Computed values

- monoclinic NiRh2Se6 (space group No. 12): PET-OMat-S (machine-learned potential) bulk modulus B 83 GPa
- rhombohedral Sn4Rh3 (space group No. 166): PBEsol+SOC mean density of states in a window of roughly ±0.2 eV centred on EF 0.789 states/eV per atom
- tetragonal Pd2TiZrSi2 (space group No. 115): WC mh* (harmonic average over directions) 0.759 mₑ
- wolframite-type WMgO4, (001)-plane biaxial strain: -0.5%: mTASK (remark: doubtful) mh* (harmonic average over directions) 2.518 mₑ
- ScAg2BiS4 (space group P2/m): HSE06 average volume per atom 21.0 Å^3/atom
- Pt3Pd2In (space group Fddd), -3% biaxial strain in the (001) plane: TASK calculated band gap 0.00 eV
- Li8Si (space group I4/mmm): PET-OMAD-S (machine-learned potential) (remark: without LO-TO splitting) highest-frequency Γ mode without LO–TO splitting 394 cm-1
- tetragonal Al2Cu4Y (space group No. 139): GAM average volume per atom 15.4 Å^3/atom
- rhombohedral PbLa2CaO6 (space group No. 148): TASK optical absorption threshold at 10 per micron 4.289 eV, 589 nm reflectivity 10.99 %, index of refraction n for 589 nm light 1.992, imaginary refractive index (589 nm) 0.000, index of refraction n for 193 nm light 2.592, imaginary refractive index (193 nm) 0.318
- monoclinic Ta2Zr4SiC4 (space group No. 12), at a pressure of 4 GPa: r2SCAN+SOC mean density of states in a window of roughly ±0.4 eV centred on EF 0.312 states/eV per atom
- orthorhombic GaCo6Fe5 (space group No. 65), strained +2.25% in shear between [001] and [010]: r²SCAN net magnetic moment μ 2.07 μB per atom
- Pb3Hg3S2Se4 (space group P-3m1): HSE06 average volume per atom 25.3 Å^3/atom